First-principles data

At the r2SCAN+rVV10 level, perovskite-type BaTiO3 containing 2 K on Ba sites and 2 Nb on Ti sites per 8 formula units (SQS, no configurational averaging, zero stress, space group: Cm) (remark: not checked against measurements) shows a fraction of O character at the top of the valence band of 0.99, a fractional contribution of niobium to the conduction band edge of 0.43, a fractional contribution of titanium to the conduction band edge of 0.42 and a fractional contribution of oxygen to the conduction band edge of 0.13.
At the r2SCAN+rVV10 level, perovskite BaTiO3:Bi,Sc (1 Bi_Ba + 1 Sc_Ti per 8 f.u.) (single SQS, zero stress, space group R3m) (remark: not checked against measurements) shows a fraction of O character at the top of the valence band of 0.99, a fractional contribution of titanium to the conduction band edge of 0.87 and a fractional contribution of oxygen to the conduction band edge of 0.11.
At the r2SCAN+rVV10 level, perovskite CaTiO3:Ba,Hf (2 Ba_Ca + 2 Hf_Ti per 8 f.u.) (one SQS cell, zero stress, Cc symmetry) (remark: not checked against measurements) shows a fraction of O character at the top of the valence band of 0.96, a fractional contribution of titanium to the conduction band edge of 0.85, a fractional contribution of hafnium to the conduction band edge of 0.06 and a fractional contribution of oxygen to the conduction band edge of 0.06.
At the r2SCAN+rVV10 level, a perovskite cell of 8 BaZrO3 units with 2 of its zirconium atoms replaced by tin (single SQS, zero stress, space group P4/mmm) (remark: not checked against measurements; its symmetry isn't settled) shows a fraction of O character at the top of the valence band of 0.99, a fractional contribution of zirconium to the conduction band edge of 0.90 and a fractional contribution of barium to the conduction band edge of 0.05.
According to r2SCAN+rVV10, a perovskite CaTiO3 supercell of 8 formula units with 2 Ca replaced by Bi and another 1 Ca removed (lowest-energy configuration found, zero stress, space group Pm) (remark: not checked against measurements) has a fraction of O character at the top of the valence band of 0.81, a fraction of Bi character at the top of the valence band of 0.16 and a fractional contribution of titanium to the conduction band edge of 0.95.
At the r2SCAN+rVV10 level, rock-salt MgO co-substituted on the Mg site by 2 Al and 2 Li in 16 formula units (energetically most favorable arrangement found, stress-free cell (P4/mmm)) (remark: not checked against measurements) shows a fraction of O character at the top of the valence band of 0.97, a fractional contribution of oxygen to the conduction band edge of 0.50, a fractional contribution of magnesium to the conduction band edge of 0.34, a fractional contribution of aluminum to the conduction band edge of 0.10 and a fractional contribution of lithium to the conduction band edge of 0.07.